Computed values

Q: What does r2SCAN+U with independent particles and r2SCAN+U's gap give for double perovskite CuSr₂TeO₆?
A: The electronic contribution to the relative permittivity at the independent-particle level is 4.37, the α at λ = 589 nm is 0.00 per μm and the maximum theoretical power conversion efficiency (PCE) of a solar absorber layer 30 nm thick is 5.17 %.